DFT results

When a Ga atom (bonded to 4 O; 2.93 Å from the defect) at interstitial H (charge -1; as H on metal; nearest metals Zn at 1.6 Å, Ga at 2.0 Å, Zn at 2.2 Å, Zn at 2.8 Å and Ga at 2.9 Å) in InGaZnO<sub>4</sub> quenched into the amorphous state at 3 K ps⁻¹ is calculated with r²SCAN (remark: such values missed their lab check; a learned potential made the glass; usually not the lowest form at this charge), the gallium-71 quadrupolar coupling C_Q is -13.7 MHz and the asymmetry η<sub>Q</sub> of the quadrupole coupling tensor is 0.83.